vdW-DF3-opt2 gives orthorhombic Au4 Cu1 Ga2 (Pbam, #55) an electronic DOS in a window of about ±0.4 eV centered on the Fermi energy of 0.302 states/eV per atom.
DFT-r2SCAN predicts that the neutral phosphorus vacancy in tetragonal Ca1 Cs1 P1 (P4/nmm, #129) (calculated in a cell of 48 atoms) has a mean outward displacement of first-shell atoms from the defect site of 0.029 Å and a maximum host-atom displacement Δr_max of 0.142 Å.
DFT-HSE06 gives a neutral Nb vacancy (site 5 of 5) in TaNb7AsP7 (P2) (32-atom cell) an electronic DOS in a window of about ±0.4 eV centered on the Fermi energy of 0.303 states/eV per atom.
DFT-r2SCAN predicts that rhombohedral In3 Mg2 S8 Ti1 (R-3m, #166) has an electronic DOS in a window of about ±0.4 eV centered on the Fermi energy of 0.115 states/eV per atom, a spin polarization near the Fermi level of 90.85 % and a highest spin moment of any atom of 0.821 μB.
r2SCAN+rVV10 predicts that the (10-10) surface of YNiIn (P-62m) (12.7 Å film) has an electronic DOS in a window of about ±0.2 eV centered on the Fermi energy of 0.810 states/eV per atom.
DFT-r2SCAN predicts that InGa3PAs3 (Amm2) has an a-axis lattice constant of 4.044 Å, a cell parameter along the b axis of 8.108 Å and a lattice constant c of 11.47 Å.
r2SCAN+rVV10 gives Si substituting for Ga (site 1 of 2) in Ga3AlP4 (C2221) (1 in 12) (remark: doubtful: it includes the strain energy of another functional's geometry) a substitution energy of 1.67 eV.
DD-r2SCANH gives the neutral strontium vacancy in trigonal Ba1 S3 Sr2 (P-3m1, #164) (calculated in a cell of 24 atoms) a computed highest occupied to lowest unoccupied eigenvalue gap of 0.000 eV, a net spin magnetic moment per cell of 2 μB and a highest spin moment of any atom of 0.206 μB.